First-principles data

Compound	Space group	System	Method	Energy of formation [eV/atom]	experiment
CsTlSn2Te6	P1	-	DFT-r2SCAN	-0.38	-
CrCoB2 (chromium cobalt boride)	Pnma	-	DFT-PBE	-0.30	-
KCdP (potassium cadmium phosphide)	P6_3/mmc	-	r2SCAN+rVV10	-0.47	-
NbCrB4 (niobium chromium boride)	P6/mmm	spin polarisation off	DFT-r2SCAN	-0.48	-
GdCrS3 (gadolinium chromium sulfide)	Cmcm	-	DFT-PBE	-1.39	-
MgZr3Os2	P4/mmm	-	DFT-r2SCAN	-0.38	-
LiCaAgC4 (lithium calcium silver carbide)	C2	-	DFT-r2SCAN	0.25	-
CsBi2CuS4 (cesium bismuth copper sulfide)	C2/m	-	r2SCAN+rVV10	-0.61	-
Ta5MoB4 (tantalum molybdenum boride)	Pmmm	-	DFT-PBE	-0.67	-
YBC3	Pbam	-	DFT-PBE	-0.27	-
AlPS4	P222	-	DFT-r2SCAN	-0.69	-
orthorhombic PbO	-	-	HSE06+D3	-1.04	formation enthalpy -51.72 kcal/mol (yellow, 298 K)
DySBr	R-3m	-	DFT-PBE	-1.97	-
Rb2BiAs (rubidium bismuth arsenide)	P2_12_12_1	-	r2SCAN+rVV10	-0.48	-
MgAlSiN3	P2_1	-	DFT-r2SCAN	-1.46	-
AcICl3	P2_1	-	r2SCAN+rVV10	-2.32	-
Y2CuO4	I4/mmm	-	r2SCAN+rVV10	-2.84	-
BaSrCu4O8 (barium strontium copper oxide)	Cmmm	-	DFT-r2SCAN	-1.45	-
CoF3	P42/mnm	-	r2SCAN+U	-2.10	CoF3 (R-3c): formation enthalpy -187 kcal/mol (single crystal, 298 K)
Fe2CoBeSi2	I4/mmm	-	DFT-r2SCAN	-0.33	-
SnI4 (tin iodide)	P2/c	-	r2SCAN+rVV10	-0.33	SnI4 (Pa-3): formation enthalpy -215.3 kJ/mol, or -0.4463 eV/atom (298.15 K)
CsSbCl6	R-3	-	DFT-PBE	-1.12	-
CoMnSe2	Pna21	-	DFT-r2SCAN	-0.61	-
Mg2HfNi3	P-3m1	-	DFT-r2SCAN	-0.24	-
Y2Mn3IrSi4 (yttrium manganese iridium silicide)	C2/m	-	DFT-PBE	-0.73	-
BaGaSiH	P6_3/mmc	-	DFT-r2SCAN	-0.51	-
MnS (manganese sulfide)	P6_3/mmc	-	r2SCAN+rVV10	-1.11	MnS (Fm-3m): formation enthalpy -207.1 kJ/mol (298 K, HF solution calorimetry)
TlSnF3 (thallium tin fluoride)	Cc	-	r2SCAN+rVV10	-2.24	-
MnCo2P2 (manganese cobalt phosphide)	I4/mmm	-	DFT-r2SCAN	-0.45	-
LiTl2AgTe4	I-42m	-	HSEsol	-0.26	-
Co6Fe3S8 (cobalt iron sulfide)	R-3m	-	DFT-PBE	-0.45	-
MnFe4S7 (manganese iron sulfide)	C2	-	DFT-r2SCAN	-0.58	-